Simulation summary

When TiCl3 (P3_1) is calculated with r²SCAN+U+rVV10, the bulk modulus B0 is 18 GPa. We ran r²SCAN on Ce4CNCl2 (P2/m) and found that its E_f is -1.54 eV atom⁻¹.